DFT results

Within GGA-PBE, Sr$_2$HfZrS$_2$O$_4$ [I4/m, no. 87] (remark: doubtful: it includes the strain energy of another functional's geometry) is found to have an enthalpy of mixing ΔH$_{mix}$ from the I4/m end members Sr$_2$HfZrO$_6$ and Sr$_2$HfZrS$_6$ of 93.60 meV/atom.